First-principles data

Compound & Space group & Case & Theory & Remark & Result \\
\hline
YRbO$_2$ & R-3m & C$_{O}$ & HSE06 & further charges may be stable & transition level above valence band (+4/0) 2.38 eV; transition level below conduction band (+4/0) 2.78 eV; transition level above valence band (0/-1) 3.49 eV; transition level below conduction band (0/-1) 1.67 eV; transition level above valence band (-1/-2) 4.20 eV; transition level below conduction band (-1/-2) 0.96 eV \\
SrP$_2$ & P2$_1$/c & N$_{P}$, site 4e at 0.29 0.63 0.93 & HSE06 & - & transition level above valence band (+1/0) 0.02 eV; transition level below conduction band (+1/0) 1.43 eV; transition level above valence band (0/-2) 1.43 eV; transition level below conduction band (0/-2) 0.02 eV \\
Cd3BeTe4 & P-43m & Te vacancy & DD-RSH-CAM & - & transition level above valence band (+2/0) 0.89 eV; transition level below conduction band (+2/0) 1.56 eV; transition level above valence band (0/-2) 2.09 eV; transition level below conduction band (0/-2) 0.37 eV \\
monoclinic HfO2 & P21/c & Y on Hf's site & PBE0 & the host may rearrange around Y_Hf(+1) & transition level above valence band (+1/0) 0.63 eV \\
AgK$_5$O$_2$S & P4/mmm & V$_{Ag}$ & r2SCAN+rVV10 with HSE06 band edges & - & transition level above valence band (+1/0) 0.86 eV; transition level below conduction band (+1/0) 2.07 eV; transition level above valence band (0/-1) 1.59 eV; transition level below conduction band (0/-1) 1.35 eV \\
quartz-type GeO$_2$ & - & Mg$_{Ge}$ & PBE0 & - & transition level above valence band (-1/-2) 3.22 eV \\
FeSbSe & P2$_1$/c & V$_{Se}$ & r2SCAN with HSE06 band edges & - & transition level above valence band (+1/0) 0.67 eV; transition level below conduction band (+1/0) 0.49 eV \\
GaN & - & F$_{i}$–F$_{i}$ & HSE06 & - & transition level above valence band (-1/-2) 2.14 eV; transition level below conduction band (-1/-2) 1.06 eV \\